DFT results

Zn₀.₁₂₅Cd₀.₆₂₅Mg₀.₂₅Te/In₀.₈₇₅Al₀.₁₂₅Sb heterostructure, strained to InSb (110) by HSE06 + SOC => valence band discontinuity ΔEv (positive if higher in the first layer) -0.845 eV, calculated band gap of the first layer 1.594 eV, calculated band gap of the second layer 0.216 eV
cubic boron arsenide (110)/trigonal zirconium diselenide (0001) heterointerface by r2SCAN+rVV10 with HSE06 band edges => valence band discontinuity ΔEv (positive if higher in the film) 0.46 eV, conduction band discontinuity ΔEc (positive if higher in the film) 1.37 eV
rutile-type iridium oxide (110)/cubic PtAl(100) stack by r2SCAN+rVV10 => interfacial work of separation 2.24 J/m2, shortest interfacial contact distance 1.82 angstrom, contact potential difference V_CPD 1.47 eV
PtSn on SiGe(001) by r2SCAN => interfacial energy 0.49 J/m2
anti-K2NiF4-type Ca₄Bi₂O(001)/orthorhombic potassium trisulfide (010) stack by r2SCAN+rVV10 => interfacial work of separation 0.63 J/m2, shortest interfacial contact distance 2.69 angstrom, interface dipole (ID) -0.03 eV
film of nickel arsenide on aluminum phosphide (001) by r2SCAN => interfacial energy 1.16 J/m2
P-4m2 Si3Ge(110) [diamond structure (100)] on Fm-3m Li2Te(111) by r2SCAN+rVV10 with HSE06 band edges => valence band discontinuity ΔEv (positive if higher in the film) 1.31 eV, conduction band discontinuity ΔEc (positive if higher in the film) -0.79 eV
tungsten(100)/tin diselenide monolayer contact by r2SCAN+rVV10 (remark: the sheet didn't stay whole) => work of adhesion W_adh for rigid separation 6.019 J/m2, height of the monolayer above the substrate surface 1.72 angstrom, WF of the contact 4.196 eV, change in vacuum level upon adsorption of the 2D material 1.130 eV